formula; space group; case; functional; calculated highest occupied to lowest unoccupied eigenvalue gap [eV]; total magnetic moment per cell [μB]; highest spin magnetic moment among all atomic sites [μB]
orthorhombic MgSiN2; Pna21; V substituting for Si, 1 in 8; HSE06; 2.834; 1; 0.969